Simulation summary

We ran r2SCAN+rVV10 on the IrO₂(110)-supported Rh_4 cluster (bare support) (lowest flat-lying form) (remark: may include a change of the surface itself; the thin slab distorts) and found that its shortest intracluster Rh–Rh distance is 2.40 Å, its nearest-neighbor distance to a surface O atom is 2.07 Å, its net Bader charge of the cluster is 1.45 e, its Hirshfeld-partitioned net spin moment on the supported cluster is 4.2 μ_B and its binding energy of the cluster to the surface, relative to the free cluster in the same frozen geometry (positive if bound) is 9.97 eV.